- clean α-quartz SiO2(0001) with siloxane-bridge termination, etch step (*O)3SiF + HF(g) + HF(g) → (*O)2SiF2 + *OH + HF(g) (HF breaking the Si-O back bond, with a second HF as the proton's relay; once the site has reacted with 1 HF), A_cell = 1.44 nm²: HSE06-D3(BJ)//r2SCAN+rVV10 with a ωB97M-V cluster correction (remark: not checked against measurements) coadsorption energy E_coads of both reactant molecules (negative = bound) -0.65 eV, overall reaction energy (isolated reactants to isolated products) 0.21 eV, reaction energy from separated reactants to adsorbed products -0.09 eV
- the aqueous oxidation of the Si-Si bond of SiH(OSiH3)2-SiH3 (a cluster model of silicon's native oxide) by peracetic acid with HF, 3 further explicit waters, etchant at 1 mol/L, its parts already together, multistep oxidation: ωB97M-V/SMD//B3LYP-D4 (remark: this method missed its lab check) largest free energy barrier at 25 °C measured from the reactants or any preceding minimum 94.6 kJ/mol, log10 of the pseudo-first-order Eyring rate constant per bond in s⁻¹ at 25 °C and 1 mol/L preassociated etchant -3.8
- baddeleyite-type HfO2, substitutional tungsten impurity at the hafnium site neighboring a substitutional scandium impurity at the hafnium site, charge +2, spin 1/2, about C1 symmetry, nucleus: O with 1 W at 1.98 Å, 1 Hf at 2.10 Å and 1 Sc at 2.10 Å, 2.75 Å from the atom with the most spin: r2SCAN on HSE06 geometries e²qQ/h for ¹⁷O -2.78 MHz, net unpaired spin inside the atomic Voronoi polyhedron 0.037 electrons
- anatase polymorph of TiO2 with 1 Lu and 1 Ta incorporated substitutionally at Ti sites for every 16 formula units, lowest-energy configuration found, zero stress, space group Pm: r2SCAN+rVV10 (remark: not checked against measurements; 4f levels left out) O character of the VBM 0.96, fraction of Ti character at the bottom of the conduction band 0.97